Simulation summary

| formula | space group | system | theory | remark | result |
|---|---|---|---|---|---|
| ZnHg₅MgTe₇ | R3m | - | PBEsol | - | lowest optical phonon frequency at Γ (imaginary shown as negative) 13.25 cm-1 |
| ZnAgNi₂ | Fm3̄m | at 16 GPa | CHGNet 0.3.0 (machine-learned potential) | - | lowest optical phonon frequency at Γ (imaginary shown as negative) 143.7 cm-1 |
| Fe₂YGeSi | I4mm | +1.5% biaxial strain in the (001) plane, other dimensions held | r2SCAN | doubtful: it relaxed to a cell whose proportions differ from the given one's by over 8% | lowest optical phonon frequency at Γ (imaginary shown as negative) 118.5 cm-1 |
| In₃HfZr₂ | P4/mmm | - | PBEsol | - | lowest optical phonon frequency at Γ (imaginary shown as negative) 67.89 cm-1; phonon-limited in-plane resistivity ρ_ab at 300 K 12.19 μΩ·cm; phonon-limited resistivity along the c axis at 300 K 34.98 μΩ·cm; λ_ep 0.339; electron MFP at 300 K 8.098 nm |
| Au₂KCs₃P₂ | Pm | - | PBEsol | - | lowest optical phonon frequency at Γ (imaginary shown as negative) 33.47 cm-1 |
| CuRhPt4Al6 | I4/mmm | - | r2SCAN | - | lowest optical phonon frequency at Γ (imaginary shown as negative) 49.38 cm-1 |
| GaTlLi₂Se₄ | I4̄ | - | PET-OMAD-S+D3(BJ) (machine-learned potential) | - | lowest optical phonon frequency at Γ (imaginary shown as negative) 48.85 cm-1 |
| SnGe₃C₂ | P3m1 | +0.8% biaxial strain in the (0001) plane | PBEsol | - | lowest optical phonon frequency at Γ (imaginary shown as negative) 66.33 cm-1 |
| In₃Ni₂ | P3̄m1 | - | PBEsol | - | lowest optical phonon frequency at Γ (imaginary shown as negative) 111.2 cm-1; phonon-limited in-plane resistivity ρ_ab at 300 K 6.366 μΩ·cm; phonon-limited resistivity along the c axis at 300 K 9.449 μΩ·cm; λ_ep 0.158; electron MFP at 300 K 21.06 nm |
| GaIn₂Y₆P₃ | C2/m | +1% biaxial strain in the (010) plane, other dimensions held | PBEsol | - | lowest optical phonon frequency at Γ (imaginary shown as negative) 49.68 cm-1 |
| Ga₂CdO₄ | Fd3̄m | on the lattice of ZnGa2O4 | PET-OMat-S (machine-learned potential) | - | lowest optical phonon frequency at Γ (imaginary shown as negative) 127.1 cm-1 |
| AgCsC₂ | P4/mmm | - | LDA | - | lowest optical phonon frequency at Γ (imaginary shown as negative) 23.62 cm-1 |